Computed values

| Compound | System | Theory | Remark | Result |
|---|---|---|---|---|
| Pca2_1 ZrO2 (101) slab in vacuum (8 cation layers) | polar along c, each face carrying 3 NH in place of 3 O per 37 Å² | one-shot HSE06 on r²SCAN+rVV10 orbitals and geometries | not checked against measurements; includes the effect of the field from its faces' net charge; it may have no barrier to the lower form; only metastable | surface excess energy per unit area, averaged over the top and bottom surfaces and referenced to the crystal and free NH3 and H2O at 0 K 2.912 J/m²; ΔE vs. bulk m-phase (P21/c) and free NH3 and H2O at 0 K 904.8 meV per cation |
| a free-standing (001) film of 6 cation layers cut from polar orthorhombic (Pca21) HfO2 | polar axis c, with 1 H2O taken up on each face per 26 Å² cell, faces named by its polarization as cut | r²SCAN+rVV10 | not checked against measurements; the film left that phase as it relaxed, and what it became depends on the search | slab energy in excess of the bulk crystal and free H2O at 0 K, divided by the total area of both surfaces 0.689 J/m²; excess energy over the bulk monoclinic (P21/c) polymorph and free H2O molecules at 0 K 232.6 meV per cation |